Simulation summary

Within DFT (LDA), a silver substitutional on gold (14-fold site) in Au8Cu4Bi (space group C2/m) (site fraction 1/16) is found to have a mean density of states in a window of roughly ±0.4 eV centred on EF of 0.348 states/eV per atom.

The neutral platinum vacancy (site 4 of 5) in VMoPt14 (space group P4/mmm) (32-atom supercell) was studied in r2SCAN+rVV10, where its mean density of states in a window of roughly ±0.4 eV centred on EF equals 0.952 states/eV per atom, its DOS spin polarization near EF equals 12.23 %, its total spin magnetic moment of the cell equals 1.87 μB and its maximum local spin moment equals 1.373 μB.